{"compound": "Ba3MgCdAs2Se2", "space_group": "R3m, no. 160", "method": "r2SCAN+rVV10", "bulk modulus [GPa]": 46}
{"compound": "MgGa2GeP4", "space_group": "I-4, no. 82", "method": "DD-r2SCANH with spin-orbit coupling", "calculated band gap [eV]": 1.73}